Formula & Space group & Case & experimental value & Method & Result \\
\hline
Li2AgAlAs2 & I-42d & - & - & r2SCAN+rVV10 & theoretical density 4.61 g/cm^3; E$_{hull}$ (compound itself excluded from the hull) -2 meV/atom; atomization energy per atom 3.30 eV/atom \\
Cu2InGaTe2Se2 & C2 & - & - & r2SCAN+rVV10 & computed E$_{gap}$ 0.3 eV \\
tetragonal Sr$_{16}$Ca$_{8}$NiTi$_{23}$O$_{72}$ & P4/mmm & - & - & HSE06 & computed E$_{gap}$ 2.3 eV \\
tetragonal cesium uranate & I4/mmm & element: O & - & r²SCAN & avg. screening shift (O 1s) 1.19 eV \\
monoclinic NaCa$_{3}$Mn$_{8}$O$_{16}$ & Pm & - & - & r2SCAN+U & volume per atom 11 Å³/atom \\
hexagonal MnFeAs & P-62m & - & - & r²SCAN & theoretical density 7.26 g/cm^3; E$_{hull}$ (compound itself excluded from the hull) 91 meV/atom; atomization energy per atom 3.79 eV/atom; N(E$_{F}$) 0.40 per eV per atom \\
trigonal Sc$_{8}$C$_{3}$O & P-3m1 & spin polarisation off & - & r²SCAN & computed E$_{gap}$ 0.0 eV \\
orthorhombic Al$_{2}$TaSbO$_{8}$ & Imm2 & - & - & r2SCAN+rVV10 & theoretical density 6.57 g/cm^3; E$_{hull}$ (compound itself excluded from the hull) 23 meV/atom; atomization energy per atom 6.25 eV/atom \\
orthorhombic Ru$_{3}$ZnAl$_{5}$ & Fdd2 & - & - & r²SCAN & average vacancy-set energy 2.13 eV \\
orthorhombic Co$_{2}$FeSi & Cmcm & (1 1 0)-oriented surface & - & r²SCAN & work function 4.5 eV \\
monoclinic CsCdInS$_{3}$ & C2/c & - & - & r2SCAN+rVV10 & formation energy from the elements -1.1 eV/atom \\
tetragonal ScRu$_{2}$Si$_{2}$ & I4/mmm & - & - & r²SCAN & theoretical density 6.43 g/cm^3; E$_{hull}$ (compound itself excluded from the hull) 26 meV/atom; atomization energy per atom 6.04 eV/atom; N(E$_{F}$) 0.48 per eV per atom \\
NbIr5Sn2 & I4/mmm & - & - & r²SCAN & volume per atom 18 Å³/atom \\
monoclinic mercury tungstate & P2$_{1}$/c & - & HgWO4 (C2/c): formation enthalpy -937 kJ/mol (298 K) & r2SCAN+rVV10 & formation energy from the elements -1.7 eV/atom \\
tetragonal LiCd$_{2}$AlTe$_{4}$ & I-42m & - & - & HSE06+D3 & magnetization M 0.0 μ_B/atom \\
Ca5LaGe3 & Imm2 & - & - & r²SCAN & highest magnetic moment on any atom 0.03 Bohr magnetons; J$_{s}$ 0.01 T; magnitude of the spin polarisation P at the Fermi energy 7 % \\